First-principles data

PBEsol run on (100) Ge2Si surface [#4], H-capped slab of thickness 11.7 Å finished: calculated minimum direct band gap = 1.031 eV
BEEF-vdW run on Hf3PTe3 [#11] finished: density of electronic states g(E) within roughly 0.4 eV on either side of the Fermi level = 0.381 states/eV per atom
LDA run on TlO3Cl [#160], neutral Tl vacancy, relative to the pure elements, supercell of 35 atoms (remark: doubtful: it includes the strain energy of another functional's geometry) finished: E_form = 3.13 eV
HSE06 run on (110) BeCN2 surface [#122], 10.9 Å thick film finished: electron affinity (EA) = 1.60 eV
r2SCAN run on CaMgVO4F [C2/c], Y substituting for Ca, 1 in 4 finished: total magnetic moment per cell = 1 μB, largest single-site spin moment (m_max) = 0.742 μB
LAK run on La6AlCrO2 [#225] (remark: doubtful: it includes the strain energy of another functional's geometry) finished: ΔE_f = -1.29 eV/atom
r2SCAN run on Ta4Mo2Zn3Ga [Amm2] (remark: doubtful) finished: calculated density = 12.44 g cm⁻³, mean NN distance = 2.503 Å
r2SCAN+SOC run on Ti2NAs [#194], neutral Ti vacancy, relative to the pure elements, supercell of 32 atoms (remark: doubtful: it includes the strain energy of another functional's geometry) finished: E_form = 3.47 eV